Ru4Co (R-3m) was studied in PET-OMat-S (machine-learned potential), where its bulk modulus equals 255 GPa.

Within SevenNet-0+D3(BJ) (machine-learned potential), Sb6SSe3Te5 (Cm) is found to have a bulk modulus of 41 GPa.

Within DFT (PBEsol), inverse Heusler Mn2FeAl (F-43m) (remark: doubtful) is found to have a bulk modulus of 175 GPa.

Within SevenNet-0 (machine-learned potential), Sc2Pd2Ga (Immm) is found to have a bulk modulus of 103 GPa.

Within MACE-MPA-0 (machine-learned potential), TaTi2WMo2 (P4/mmm) is found to have a bulk modulus of 167 GPa.

Within MACE-MPA-0 (machine-learned potential), ScPtPdIn (F-43m) is found to have a bulk modulus of 120 GPa.

Within DFT (PBEsol), Rh4Pt5 (I4/mmm) is found to have a bulk modulus of 292 GPa.

TiCo8 (I4/mmm) was studied in DFT (PBEsol), where its bulk modulus equals 222 GPa.